## ordered AgIn₀.₅Ga₀.₅Se₂ [I4̄], (1 0 0) face, 12.0 Å film
GGA-PBEsol results
surface energy: 0.59 J m⁻²